reaction Mo(CH2CHCH2)Cp(CO)2* → Mo(cyclo[CCHCHCHCH])(CH2CHCH2)(CO)2* + H* on Mo(110) precovered with 2.9 CH2CHCH2 per nm², 1.75 nm² cell / rev-vdW-DF2 (remark: this method missed its lab check on clean surfaces' barriers; the layer rearranges into a higher form than its reference, and a lower one may exist; the search may have missed a lower arrangement of the layer) / transition-state energy relative to the gas-phase reactant: -1.38 eV / E<sub>TS</sub>(covered) − E<sub>TS</sub>(clean), both relative to the gas phase: 2.85 eV